* K2AgIrCl6 (P-3m1, #164): DFT (r2SCAN) (remark: without LO-TO splitting) top optical phonon 318 cm⁻¹
* Sb3AsS2Se4 (Cm, #8): HSEsol calculated band gap 0.62 eV
* Ca3In2Ga (Cmmm, #65): hybrid DFT (HSE06) lowest optical phonon at the zone centre (negative if imaginary) 31.65 cm⁻¹
* KNa2CaH5 (Immm, #71): r²SCAN+D4 lowest optical phonon at the zone centre (negative if imaginary) -109.4 cm⁻¹, mean electronic relative permittivity 2.822, long-wavelength refractive index (mean over directions) 1.680
* VCu5 (Cmmm): DFT (r2SCAN) (remark: not the ground state) lowest optical phonon at the zone centre (negative if imaginary) 152.4 cm⁻¹
* CaPdCuZn (R3m, #160): DFT (r2SCAN) resistivity times mean free path, ρλ (in the basal plane) 9.288 10⁻¹⁶ Ω m², resistivity times mean free path, ρλ (along c) 18.86 10⁻¹⁶ Ω m²
* Ba3SSe2 (P-3m1): DFT-PBEsol volume 33.9 Å³ per atom
* Ta2WRu2 (I4mm, #107): DFT-PBEsol resistivity times mean free path, ρλ (along c) 8.812 10⁻¹⁶ Ω m²
* V3In (Pm-3n, #223), 6 GPa: hybrid DFT (HSE06) volume 14.4 Å³ per atom
* NbIrCo (P6_3/mmc, #194): PET-OMat-S (machine-learned potential) volume 14.2 Å³ per atom
* HfNb2WP4 (Pmm2): r²SCAN+SOC density of states within about 0.2 eV of the Fermi level 0.320 states/eV per atom
* TiSnTaS6 (P3m1, #156): rVV10 calculated band gap 0.00 eV